Q: What does r²SCAN + spin-orbit coupling give for holes in C6H15NO8 (space group P21) (remark: The holes are so heavy that they may hop rather than move in bands, which the calculation assumes)?
A: The S at carrier concentration 1e+18 cm⁻³ and T = 600 K is 796 uV/K, the S at carrier concentration 1e+19 cm⁻³ and T = 600 K is 597 uV/K, the S at carrier concentration 1e+20 cm⁻³ and T = 600 K is 398 uV/K and the S at carrier concentration 1e+21 cm⁻³ and T = 600 K is 196 uV/K.